First-principles data

CdInPS in #160 (uniaxial strain ε = +1.2% along [0001]) was studied in r2SCAN+D3(BJ), where its calculated smallest direct gap equals 1.079 eV.
Within HISS, Ca<sub>4</sub>O<sub>3</sub>S in #121 (pressure: 12 GPa) is found to have a calculated smallest direct gap of 6.051 eV.